First-principles data

crystal, symmetry, system, method, remark, result
gas-phase dissociative ionization e⁻ + Co(MeCp) → Co⁺ + MeCp + 2 e⁻, -, -, PBE0-D3(BJ)//ωB97X-D3(BJ), not checked against measurements, thermochemical threshold energy at 0 K 10.29 eV
Σ41 (540)[001] symmetric tilt grain boundary in fcc Al, -, -, DFT (r2SCAN), not checked against measurements, "work of separation to the crystal's plain, relaxed faces 1.78 J/m²; work of cleaving the perfect crystal on the boundary's planes 2.25 J/m²"
rhombohedral yttrium oxide fluoride, R-3m, N_F defect, hybrid DFT (HSE06), the host's gap may be too narrow, transition level above valence band (-1/-2) 3.21 eV; transition level below conduction band (-1/-2) 3.42 eV
non-crystalline InGaZnO4, -, "O atom (bonded to 1 In and 3 Ga; to 1 In and 2 Ga without the defect; 2.72 Å from the defect) at interstitial H (charge -1; as H on metal; nearest metals Ga at 1.7 Å, Zn at 1.8 Å, Ga at 2.9 Å, Zn at 2.9 Å and Ga at 3.2 Å)", DFT (r2SCAN), "not checked against measurements; a learned potential made the glass; usually not the lowest form at this charge; without the cell's charged background, about 0.2 eV higher per unit of positive charge; with the core hole its sign may differ", initial-state O 1s binding-energy shift (relative to its element's mean in the defect-free film) -0.23 eV; initial-state O 1s binding-energy shift (relative to the same atom without the defect) -0.07 eV
wurtzite Al0.75Sc0.25N with 4.17% Zn on the cation sublattice and 4.17% O on the anion sublattice, -, "unstressed single-domain crystal, disorder represented by a single Al34Sc12Zn2N46O2 quasirandom cell", DFT (r2SCAN), not checked against measurements, "piezoelectric constant e33 2.17 C/m²; piezoelectric constant e31 -0.68 C/m²; piezoelectric constant e15 -0.27 C/m²; piezoelectric constant e31,f of a clamped film -1.77 C/m²"
bare Ru(0001), -, "bis(ethylcyclopentadienyl)ruthenium adsorbed on a full inhibitor layer of thiophene (bound by thiophene → C4H4S*; 2.5 per nm²), 1.57 nm² cell", transition-state theory on rev-vdW-DF2//r²SCAN+rVV10, not checked against measurements; with estimated vibrations, Arrhenius activation energy of molecular desorption (250 °C) 0.76 eV; log10 of the rate constant of molecular desorption in s⁻¹ (150 °C) 9.1; log10 of the rate constant of molecular desorption in s⁻¹ (250 °C) 10.9; log10 of the rate constant of molecular desorption in s⁻¹ (350 °C) 12.1
gas-phase ion-pair formation e⁻ + SbMe2 → SbMe⁺ + CH3⁻ + e⁻, -, -, r²SCAN-D4//ωB97X-D3(BJ), not checked against measurements, thermochemical threshold energy at 0 K 10.31 eV
bare (110) face of molybdenum, -, "MoO2Cl2 adsorbed on a full inhibitor layer of benzotriazole (bound by benzotriazole → C6H5N3*; 2.0 per nm²), less one molecule per cell,, A = 1.54 nm², P = 10 Pa", transition-state theory on rev-vdW-DF2//r²SCAN+rVV10, not checked against measurements; with estimated vibrations, "log10 of the equilibrium fractional coverage by the intact molecule, ignoring reactions (400 °C) 0.0"
*SiHCH3 decomposition to *CH3 + *SiH over the Si-terminated (021) facet of ZrSi2 (lattice constants c < a < b), -, -, RPBE//rev-vdW-DF2, not checked against measurements, reaction energy (each species adsorbed separately) -0.25 eV
H2O on (131)-oriented C54 TiSi2 with a mixed Si/Ti terminating layer (crystal axes chosen so that a < b < c), -, -, detailed balance with unit sticking on rev-vdW-DF2, this method missed its lab check on binding energies, log10 of the desorption rate constant in s⁻¹ (200 °C) 3.9; log10 of the desorption rate constant in s⁻¹ (300 °C) 5.8; log10 of the desorption rate constant in s⁻¹ (400 °C) 7.1
gaseous In(SiCl3)Cl, -, name: chloro(trichlorosilyl)indium, ωB97M-V//ωB97X-D3(BJ), not checked against measurements, adiabatic ionization energy 7.05 eV
Zr(NMe2)4 adsorbed on α-cristobalite SiO2(101) with 4.9 single silanols per nm², -, "molecular adsorption, coverage 0.61 nm⁻²", r²SCAN+rVV10, "at best metastable, as a reacted form is lower in r2SCAN+rVV10", net Bader charge on the adsorbate 0.18 e; vacuum level shift on adsorption -0.91 eV